In2TeS, sheet by PBE+D3(BJ) (remark: doubtful) => ionization potential 5.0 eV
CdZn (P-6m2, no. 187) by GGA-PBE => near-Fermi-level density of states (DOS, window half-width ≈ 0.2 eV) 0.313 states/eV per atom, mean Fermi velocity ⟨vF⟩ 12.00 10⁵ m/s